Simulation summary

DFT-r2SCAN gives the (110) surface of zinc-blende AlAs (F-43m) (4.0 Å film) an E_surf of 0.69 J m⁻².

DFT-PBE predicts that O substituting for N in rock-salt TiN (Fm-3m) (12.5% O) has a DOS within ~0.4 eV of EF of 0.402 states/eV per atom.

WC gives the (0001) surface of InC (P63/mmc) (10.0 Å film) a DOS within ~0.2 eV of EF of 0.478 states/eV per atom.

WC gives zinc-blende Si0.5Ge0.5(110) surface (F-43m, no. 216) (hydrogen-terminated film, 9.8 Å thick) a theoretical band gap of 1.07 eV. Experimentally, Si0.5Ge0.5 (alloy, amorphous) has an optical gap of 1.45 eV (film, hydrogenated a-Si,Ge:H, about 50 at.% Ge, glow discharge, Tauc plot).

DFT-PBEsol predicts that ThSbTe(100) surface (P4/nmm, no. 129) (thickness t = 10.9 Å) has a DOS within ~0.2 eV of EF of 0.638 states/eV per atom.

r2SCAN+D3(BJ)-ATM predicts that Se substituting for S (site 2 of 3) in WNbS3Te (P3m1, no. 156) (1 in every 12 substituted) (remark: doubtful) has a DOS within ~0.4 eV of EF of 0.509 states/eV per atom.

HSE06@PBE predicts that BiSbSeTe2 (R3m, no. 160) (remark: doubtful: the gap is so narrow that the bands may be crossed or inverted) has a theoretical smallest direct gap of 0.042 eV.

HSE06@PBE gives the (010) surface of YIn2GaN4 (Cm) (7.1 Å film) a CBM depth below vacuum of 3.38 eV.